Computed values

Calculations on the reaction SnFI2(g) → SnFI(g) + I(g) with B2GP-PLYP-D3(BJ)//ωB97X-D3(BJ) (remark: not checked against measurements) yield a BDE at 0 K of 0.83 eV.